At the r²SCAN+rVV10 level, triclinic RhCd8In15Ge8As32 (P1) shows a theoretical density of 5.64 g/cc, a signed distance to the hull of all other phases (positive above) of 44 meV/atom and a crystal binding energy relative to isolated atoms of 3.13 eV per atom. At the DFT-r2SCAN level, Cs2In4O7 (P-31m) shows a shear modulus of 43 GPa and a Young's modulus (Y) of 113 GPa. At the DFT-r2SCAN level, orthorhombic LaCuIn4 (Cmcm) shows a theoretical density of 7.71 g/cc, a signed distance to the hull of all other phases (positive above) of 1 meV/atom, a crystal binding energy relative to isolated atoms of 3.33 eV per atom and a total DOS at the Fermi energy of 0.32 per eV per atom. At the r²SCAN+rVV10 level, cubic La12Ni6Hg (Im-3) shows a net magnetization of 0.00 μB/atom. According to r²SCAN+rVV10, MgSb2Te4 (R-3m) has an energy cost of the most favourable interchange of two atoms of different species of -0.04 eV. At the DFT-r2SCAN level, cubic Sc4RuCu3 (Im-3m) shows a V/N of 16.7 Å³ per atom. At the r²SCAN+U level, triclinic GeV2O6 (P-1) shows a shear modulus of 69 GPa and a Young's modulus (Y) of 181 GPa. At the DFT-r2SCAN level, the (11-21) facet of hexagonal pentacopper silicide (Cu5Si) (P-62m) shows an E_surf of 1.48 J/m^2. According to DFT-r2SCAN, Nb2CAs MAX phase(10-10) surface (slab: large) has a r2SCAN-calculated oxygen adsorption energy ΔE_O of -0.83 eV. At the r²SCAN+rVV10 level, the (310) surface of Sc3AsTe3 (I4132) shows an E_surf of 0.65 J/m^2. According to r²SCAN+rVV10, cubic CaPb15Se16 (Im-3m) has a net magnetization of 0.00 μB/atom. According to DFT-r2SCAN, trigonal Fe5Sn (P-3m1) has an E_form of 0.05 eV per atom. At the rev-vdW-DF2 level, trigonal strontium digermanide (SrGe2) (P-3m1) shows a net magnetization of 0.00 μB/atom. At the DFT-r2SCAN level, triclinic CuAl7Ru8O32 (P-1) shows a V/N of 9.8 Å³ per atom. At the r²SCAN+rVV10 level, orthorhombic Hf3CuO (Cmcm) shows a shear modulus of 85 GPa and a Young's modulus (Y) of 219 GPa. According to DFT-r2SCAN, the (210) surface of Zr2Co2Zn (P4/mbm) has a work function φ of 3.52 eV. According to DFT-r2SCAN, an interstitial B atom in cubic MoZn7 (Fm-3m) (remark: sensitive to the k-mesh) has a binding energy of an extra boron atom to the host lattice of -1.09 eV. At the DFT-r2SCAN level, tetragonal Cu8Au (I4/mmm) shows a net magnetization of 0.00 μB/atom. At the derived from HSE06, and from the study of doping limits (r²SCAN+rVV10, against HSE06's band edges) level, tetragonal MgHgTe2 (I-42d) shows an energy span from the hole-doping limit to the electron-doping limit of 1.29 eV. At the r²SCAN+U level, tetragonal MnGeO4 (I41md) shows a V/N of 9.3 Å³ per atom. According to r²SCAN+rVV10, Mg2Cu3Zn (R-3m) has a theoretical density of 5.90 g/cc, a signed distance to the hull of all other phases (positive above) of -6 meV/atom, a crystal binding energy relative to isolated atoms of 3.11 eV per atom and a total DOS at the Fermi energy of 0.37 per eV per atom. At the DFT-r2SCAN level, a dilute Cu impurity in orthorhombic Ru5Si3 (Pbam) shows an E_sol(Cu) of 0.21 eV, a Cu solution enthalpy at saturation of 0.21 eV, a relaxation volume of the Cu solute of -1.5 Å3 and a heat of solution at saturation minus that from the element of 0.00 eV. According to DFT-PBEsol, orthorhombic LaNi5Ge3 (Cmcm) has a bulk modulus B of 150 GPa. At the DFT-r2SCAN level, monoclinic NiFeS4 (P21/c) shows an E_form of -0.46 eV per atom.